When triclinic V2Mo2O11 [P1] is calculated with r²SCANh, the theoretical Eg is 2.51 eV. When tetragonal RbIn5Te8 [I-4m2] (temperature: 300) is calculated with r²SCAN+rVV10, the phonon thermal conductivity κph in the direction where it is highest, from the Boltzmann equation with r2SCAN at 300 K is 0.37 W/m-K, the mean κ_lat at 300 K with no phonon–isotope scattering (r2SCAN phonon BTE) is 0.30 W/m-K, the 4ph scattering rate Γ_4ph normalised by the total rate for heat-carrying modes at 300 K (BTE with r2SCAN force constants) is 36.7 %, the mean free path above which phonons carry half of the heat at 300 K (Boltzmann transport, r²SCAN) is 4.2 nm, the κph,a (300 K, r2SCAN BTE) is 0.27 W/m-K and the b-axis lattice thermal conductivity at 300 K from the Boltzmann transport equation with r2SCAN is 0.27 W/m-K. When orthorhombic Nb3TcSi8 [C222] is calculated with r2SCAN, the ρ_calc is 5.86 g/cc, the signed distance to the hull of all other phases (positive above) is 74 meV atom⁻¹, the cohesive energy is 5.69 eV per atom and the total DOS at the Fermi energy is 0.26 per eV per atom. When monoclinic Nb3V3O8 [P21/m] is calculated with r²SCAN+U, the B0 is 170 GPa. When triclinic KBaPb2Hf2TiTaS12 [P-1] is calculated with r2SCAN, the G-modulus is 25 GPa and the Young's modulus E is 61 GPa. We ran r2SCAN on tetragonal CdZnGeSe4 [I-4] and found that its ΔEf is -0.59 eV per atom. When orthorhombic Cs2Cd3Te4 [Ibam] (temperature: 300) is calculated with r²SCAN+rVV10, the lattice contribution to the c-axis thermal conductivity at 300 K from Boltzmann transport theory at the r2SCAN level is 0.45 W/m-K. When orthorhombic Fe14CoAl [Cmmm] is calculated with r2SCAN, the largest atomic magnetic moment is 2.83 μB, the μ_0M_s is 2.37 T, the magnitude of the spin polarization at the Fermi level is 37 % and the energy by which FM order is favored over the best competing order is 95 meV per magnetic atom. When rhombohedral GaSiTe [R-3m] is calculated with ensemble Monte Carlo (on r²SCAN's valleys corrected by HSE06) (remark: with couplings borrowed from higher states), the electron velocity roll-off from the peak field Ep to 2E_p is 6 %, the electron peak velocity v_peak is 0.63 10⁷ cm/s, the field required for 90% of maximum electron velocity is 30 kV/cm, the Monte Carlo electron mobility along the field is 360 cm²/Vs, the average carrier energy for electrons under a 100 kV/cm applied field is 0.189 eV and the mean electron velocity over the first 50 nm of travel (E = 100 kV/cm) is 0.78 10⁷ cm/s. We ran vdW-DF-cx on triclinic TlNbI3BrCl2 [P1] and found that its theoretical min. direct gap is 0.99 eV. We ran r²SCAN's bands fitted to HSE06's (with spin-orbit coupling) on tetragonal AgCuMgGeTe4 [I-4] (temperature: 900, bands: hse06, carriers: holes, doping: 19) and found that its energy gap Eg of the band structure used, at the HSE06+SOC level is 0.88 eV. When monoclinic Ge3Te5S [Cc] (temperature: 300) is calculated with r2SCAN, the phonon thermal conductivity κph in the direction where it is highest, from the Boltzmann equation with r2SCAN at 300 K is 0.38 W/m-K, the mean κ_lat at 300 K with no phonon–isotope scattering (r2SCAN phonon BTE) is 0.29 W/m-K, the 4ph scattering rate Γ_4ph normalised by the total rate for heat-carrying modes at 300 K (BTE with r2SCAN force constants) is 23.2 %, the mean free path above which phonons carry half of the heat at 300 K (Boltzmann transport, r²SCAN) is 5.2 nm, the κph,a (300 K, r2SCAN BTE) is 0.18 W/m-K and the b-axis lattice thermal conductivity at 300 K from the Boltzmann transport equation with r2SCAN is 0.32 W/m-K. We ran r2SCAN on tetragonal BaZn3Ga [I4mm] and found that its G-modulus is 25 GPa and its Young's modulus E is 65 GPa. When rhombohedral As2Te2Se [R-3m] (temperature: 900, bands: hse06, carriers: electrons, doping: 19) is calculated with phonons at Γ and the response to a field (r²SCAN+rVV10), the static dielectric constant used in AMSET is 218.8 and the effective polar phonon energy is 22 meV. We ran HSE06 on trigonal MgCdS2 [P3m1] and found that its theoretical Eg is 2.91 eV. We ran r2SCAN on tetragonal CuBO2 [I-4m2] and found that its mean atomic volume is 8.5 Å^3/atom.